Calculations on atomic Cl adsorbed on Co/Si-terminated CoSi(100) precovered with 2.6 acac per nm² (1.56 nm² cell, acac: acetylacetonate) with rev-vdW-DF2 yield a net charge of the adsorbed species by Bader analysis of -0.64 e, an adsorption-induced work function change of 0.06 eV and an upper end of the adsorbate's harmonic vibrational spectrum of 221 1/cm.
Calculations on Mo(cyclo[C(CH2)CHCHCHCHCH])(PhMe) adsorbed on Mo(110) precovered with 9.1 O per nm² (1.75 nm² cell) with rev-vdW-DF2 yield a net charge of the adsorbed species by Bader analysis of -0.63 e, an adsorption-induced work function change of -1.30 eV and an upper end of the adsorbate's harmonic vibrational spectrum of 3135 1/cm.